Computed values

Q: What does HISS give for Zn substituting for Sn in cassiterite (SnO2) (net spin 1 μB at charge -1 and 0 μB at charge -2)?
A: The mass-weighted structural difference ΔQ = (Σ m_i ΔR_i²)^½ between charge states -1 and -2 is 3.41 amu^½ Å and the largest atom displacement on changing charge state, -1/-2 is 0.18 Å.

Q: What does HISS give for Ta on Al's site in alpha-Al2O3 (R-3c) (net spin 1 μB at charge -3 and 0 μB at charge -4, in a metastable form at charge -3) (remark: one charge is never the lowest (negative U); an unsure charge correction)?
A: The mass-weighted structural difference ΔQ = (Σ m_i ΔR_i²)^½ between charge states -3 and -4 is 1.87 amu^½ Å and the largest atom displacement on changing charge state, -3/-4 is 0.18 Å.

Q: What does HISS give for Fe substituting for Ga paired with H at an interstitial site in wurtzite GaN (net spin 5 μB at charge +1 and 4 μB at charge 0, in a metastable form at charge +1)?
A: The mass-weighted structural difference ΔQ = (Σ m_i ΔR_i²)^½ between charge states +1 and 0 is 4.25 amu^½ Å and the largest atom displacement on changing charge state, +1/0 is 1.04 Å.

Task: estimate the HISS result for Sr substituting for Hf in ordered Hf0.5Zr0.5O2 (#7) (net spin 2 μB at charge +2 and 1 μB at charge +1) (remark: the same atoms are lower as another defect).
Answer: mass-weighted structural difference ΔQ = (Σ m_i ΔR_i²)^½ between charge states +2 and +1 3.57 amu^½ Å and largest atom displacement on changing charge state, +2/+1 0.26 Å

Task: estimate the HISS result for Fe substituting for Zn in cubic ZnSe (net spin 5 μB at charge +1 and 4 μB at charge 0).
Answer: mass-weighted structural difference ΔQ = (Σ m_i ΔR_i²)^½ between charge states +1 and 0 1.94 amu^½ Å and largest atom displacement on changing charge state, +1/0 0.07 Å

Q: What does HSE give for extra O atom at an interstitial site near the amorphous Al2O3/amorphous InGaZnO4 interface (5.0 Å into the amorphous Al2O3 from interface 2, bonded to 1 O at charge +2, bonded to 3 Al at charge -2) (remark: one site in one model; a metastable level; the glass itself may hold the carrier; its depth differs with its charge; this method missed its lab check; includes rebonding)?
A: The mass-weighted atomic displacement on charge capture or emission, ΔQ (+1/0) is 15.7 amu^½ Å.

Task: estimate the r²SCAN result for B substituting for C paired with Mg substituting for Si in 4H-SiC (on the quasi-cubic site of C and the quasi-cubic site of Si, net spin 0 μB at charge -1 and 1 μB at charge -2, in a metastable form at charge -1).
Answer: mass-weighted structural difference ΔQ = (Σ m_i ΔR_i²)^½ between charge states -1 and -2 0.75 amu^½ Å and largest atom displacement on changing charge state, -1/-2 0.12 Å

Task: estimate the HSE result for Mn on Si's site in Si2N2O (Cmc21) (net spin 3 μB at charge 0 and 4 μB at charge -1).
Answer: mass-weighted structural difference ΔQ = (Σ m_i ΔR_i²)^½ between charge states 0 and -1 1.52 amu^½ Å and largest atom displacement on changing charge state, 0/-1 0.15 Å